Calculated properties

At the DFT-r2SCAN level, Mo4V3 [R-3, rhombohedral] shows a length of lattice vector a of 11.49 Å and a lattice parameter c of 5.323 Å. According to r2SCAN+SOC, a neutral missing C atom (VC) (site 5 of 5) in NbTaC2 [P-1, triclinic] (32-atom cell) has a near-Fermi-level density of states (DOS, window half-width ≈ 0.4 eV) of 0.340 states/eV per atom. At the DFT (LDA) level, a (11-20) slab of Be2LiNaAs2 [P-3m1, trigonal] (3.8 Å film) shows a conduction band minimum below the vacuum level of 2.8 eV. According to DFT-PBEsol, Zn2PdLaSi [Imm2, orthorhombic] has a near-Fermi-level density of states (DOS, window half-width ≈ 0.4 eV) of 0.530 states/eV per atom. According to DFT (LDA), a (001) slab of RhIr2 [Immm, orthorhombic] (4.0 Å film) (remark: doubtful: it includes the strain energy of another functional's geometry) has a specific surface energy of 4.0 J/m². At the DFT-HSE06 level, a (101) slab of AlPd3 [I4/mcm, tetragonal] (4.4 Å film) shows a calculated band gap of 0.0 eV. According to DFT-PBEsol, a thin (100)-oriented layer of VCsS3 (about 10 Å thick (on the ordered crystal's own axes)) has a calculated band gap of 0.2 eV. At the PBEsol+SOC level, Al6Pt2Ti3Ta [P3m1, trigonal] shows a total magnetic moment per atom of 0.1 μB per atom. At the DFT-PBEsol level, MgYSc2Zn4 [R-3m] shows a near-Fermi-level density of states (DOS, window half-width ≈ 0.2 eV) of 0.703 states/eV per atom. At the r2SCAN+SOC level, Ga4Cu4Ca3 [I-43m, cubic] shows a near-Fermi-level density of states (DOS, window half-width ≈ 0.4 eV) of 0.418 states/eV per atom. According to DFT-PBEsol, HgCd3Ge2Te8 [C2, monoclinic] has an atomic volume of 34 Å3/atom. At the DFT-HSE06 level, W substituting for Cr in CrN [I4/m] (1 in 12) (remark: doubtful: the cells may differ in a second way, such as a distortion that only some of them made, so their differences needn't come from the stated change) shows a substitution energy of -0.4 eV.